Computed values

Task: estimate the r2SCAN+SOC result for the (100) face of Au2Cu8Si (C2/m) (6.3 Å slab).
Answer: work function 4.62 eV